DFT results

We ran r2SCAN on a chlorine-on-boron substitution (ClB) in CrB-type TaB (25% Cl) and found that its lattice constant a is 3.320 Å, its lattice constant b is 9.307 Å, its lattice constant c is 3.323 Å, its mean distance from the doped site to its 2 nearest neighbours is 2.259 Å and its change in volume per atom is 14.03 %.

When a rhenium-on-aluminum substitution (ReAl) in B8 AlAs (1 in 36) is calculated with r2SCAN, the lattice constant a is 3.768 Å, the lattice constant c is 5.870 Å, the mean distance from the doped site to its 6 nearest neighbours is 2.575 Å and the change in volume per atom is -0.177 %.

We ran r2SCAN on a zinc-on-copper substitution (ZnCu) in cubic Rh2CuSi in Fm-3m, cubic (1 in 8) and found that its lattice constant a is 5.845 Å, its mean distance from the doped site to its 8 nearest neighbours is 2.524 Å and its change in volume per atom is 0.293 %.

We ran r2SCAN on Li6Nb2PO6 in P1 (far pair) and found that its lattice constant a is 7.138 Å, its lattice constant b is 6.629 Å, its lattice constant c is 8.477 Å and its shortest distance between the two P atoms is 4.413 Å.

We ran r2SCAN on Hf2Zr5NbN8 in P2/m and found that its lattice constant a is 6.448 Å, its lattice constant b is 4.536 Å and its lattice constant c is 7.209 Å.

When an iodine-on-selenium substitution (ISe) in tetragonal ZrSnSe4 in I-4, tetragonal (1 in 20) is calculated with r2SCAN, the lattice constant a is 6.052 Å, the lattice constant c is 11.10 Å, the mean distance from the doped site to its 2 nearest neighbours is 2.901 Å and the change in volume per atom is 2.679 %.

When trigonal Ni2AuInSb in P3m1, trigonal is calculated with r2SCAN, the lattice constant a is 4.249 Å and the lattice constant c is 5.432 Å.

We ran r2SCAN on an antimony-on-zinc substitution (SbZn) in ilmenite-type ZnTiO3 in R-3, rhombohedral (1 in 8) and found that its lattice constant a is 5.120 Å, its lattice constant c is 14.00 Å, its mean distance from the doped site to its 6 nearest neighbours is 2.221 Å and its change in volume per atom is 2.895 %.

We ran r2SCAN on trigonal Ba3ZrCr2O9 in P-3m1, trigonal and found that its lattice constant a is 5.660 Å and its lattice constant c is 6.947 Å.

When a zirconium-on-zinc substitution (ZrZn) in wurtzite ZnS (1 in 18) is calculated with r2SCAN, the lattice constant a is 3.837 Å, the lattice constant c is 6.268 Å, the mean distance from the doped site to its 4 nearest neighbours is 2.534 Å and the change in volume per atom is 2.000 %.

We ran PBEsol on a zinc-on-cobalt substitution (ZnCo) in monoclinic AgCoF4 in P2/m, monoclinic (1 in 4) and found that its lattice constant a is 5.049 Å, its lattice constant b is 3.137 Å, its lattice constant c is 5.081 Å, its mean distance from the doped site to its 6 nearest neighbours is 2.038 Å and its change in volume per atom is -0.724 %.

When Co2In3 in P-3m1 is calculated with r2SCAN, the lattice constant a is 4.400 Å and the lattice constant c is 5.325 Å.

We ran HSE06 on RbCl3 in P-1 and found that its lattice constant a is 6.236 Å, its lattice constant b is 7.153 Å and its lattice constant c is 8.675 Å.

When an iodine-on-sulfur substitution (IS) in braggite PdPt3S4 (1 in 16) is calculated with r2SCAN, the lattice constant a is 6.507 Å, the lattice constant c is 6.676 Å, the mean distance from the doped site to its 4 nearest neighbours is 2.555 Å and the change in volume per atom is 2.942 %.

When orthorhombic Li3BiO4 in Fmmm, orthorhombic is calculated with r2SCAN, the lattice constant a is 6.109 Å, the lattice constant b is 6.111 Å, the lattice constant c is 8.474 Å, the density is 6.169 g/cm³, the mean distance to the nearest neighbour is 2.083 Å and the mean distance from Li to its 6 nearest neighbours is 2.160 Å.

When a hydrogen-on-oxygen substitution (HO) (4-fold site) in tetragonal Ti4O5 in I4/m, tetragonal (1 in 20) is calculated with r2SCAN, the lattice constant a is 6.608 Å, the lattice constant c is 4.120 Å, the mean distance from the doped site to its 4 nearest neighbours is 1.975 Å and the change in volume per atom is -0.185 %.

We ran r2SCAN on a gallium-on-silicon substitution (GaSi) in CdSiP2 chalcopyrite (1 in 8) and found that its lattice constant a is 5.707 Å, its lattice constant c is 10.52 Å, its mean distance from the doped site to its 4 nearest neighbours is 2.344 Å and its change in volume per atom is 0.844 %.

We ran PBEsol on tetragonal La3Al2O7 in I4/mmm, tetragonal and found that its lattice constant a is 3.754 Å and its lattice constant c is 20.08 Å.

We ran r2SCAN on Pt substituting for Si in Nb3Si2 in P4/mbm (1 in 12) and found that its lattice constant a is 6.756 Å, its lattice constant c is 3.512 Å, its mean distance from the doped site to its 9 nearest neighbours is 2.691 Å and its change in volume per atom is 0.927 %.

We ran r2SCAN on ScRh2PtB in P2/m and found that its lattice constant a is 4.123 Å, its lattice constant b is 4.127 Å and its lattice constant c is 4.127 Å.

We ran r2SCAN on YCo3O6 in C2/m and found that its lattice constant a is 4.880 Å, its lattice constant b is 8.450 Å and its lattice constant c is 5.454 Å.

When Co substituting for Cu in Cu2GaAl3 in P-4m2 (1 in 8) is calculated with r2SCAN, the lattice constant a is 4.042 Å, the lattice constant c is 5.720 Å, the mean distance from the doped site to its 8 nearest neighbours is 2.401 Å and the change in volume per atom is -0.501 %.

When a sulfur-on-arsenic substitution (SAs) in trigonal In3AlN3As in P3m1, trigonal (1 in 4) is calculated with r2SCAN, the lattice constant a is 3.641 Å, the lattice constant c is 11.89 Å, the mean distance from the doped site to its 4 nearest neighbours is 2.448 Å and the change in volume per atom is -0.199 %.

We ran r2SCAN on tetragonal Ti2FePt2CuAl2 in P-4m2, tetragonal and found that its lattice constant a is 4.299 Å and its lattice constant c is 6.121 Å.

We ran rVV10 on a bismuth-on-selenium substitution (BiSe) (site 1 of 4) in triclinic Ti2NbMoSe8 in P1, triclinic (1 in 32) and found that its lattice constant a is 3.467 Å, its lattice constant b is 6.017 Å, its lattice constant c is 13.50 Å, its mean distance from the doped site to its 3 nearest neighbours is 3.242 Å and its change in volume per atom is 0.944 %.

We ran r2SCAN+D3(BJ) on a nitrogen-on-oxygen substitution (NO) (3-fold site) in monoclinic LiH3O2 in C2/m, monoclinic (1 in 16) and found that its lattice constant a is 7.303 Å, its lattice constant b is 8.217 Å, its lattice constant c is 3.163 Å, its mean distance from the doped site to its nearest neighbour is 1.019 Å and its change in volume per atom is 1.696 %.

When Cd substituting for Na in CsNaSe in P4/nmm (1 in 8) is calculated with r2SCAN, the lattice constant a is 4.991 Å, the lattice constant c is 8.184 Å, the mean distance from the doped site to its 4 nearest neighbours is 2.980 Å and the change in volume per atom is 0.760 %.

We ran r2SCAN+D3(BJ) on a chlorine-on-bromine substitution (ClBr) in tetragonal Ca3Cu2O4Br2 in I4/mmm, tetragonal (10% Cl) and found that its lattice constant a is 3.829 Å, its lattice constant c is 23.25 Å, its mean distance from the doped site to its 5 nearest neighbours is 2.918 Å and its change in volume per atom is -0.754 %.

When monoclinic Ga6Al2NP7 in Pm, monoclinic is calculated with r2SCAN, the lattice constant a is 9.234 Å, the lattice constant b is 3.785 Å and the lattice constant c is 9.256 Å.

When monoclinic In3Ga3N4As2 in Cm, monoclinic is calculated with r2SCAN, the lattice constant a is 13.48 Å, the lattice constant b is 3.561 Å and the lattice constant c is 8.746 Å.

We ran r2SCAN on an antimony-on-tantalum substitution (SbTa) in trigonal Ta2N in P-31m, trigonal (1 in 18) and found that its lattice constant a is 5.329 Å, its lattice constant c is 4.935 Å, its mean distance from the doped site to its 3 nearest neighbours is 2.431 Å and its change in volume per atom is 1.626 %.

We ran r2SCAN on orthorhombic Cd3STe2 in Imm2, orthorhombic and found that its lattice constant a is 4.479 Å, its lattice constant b is 13.46 Å and its lattice constant c is 6.293 Å.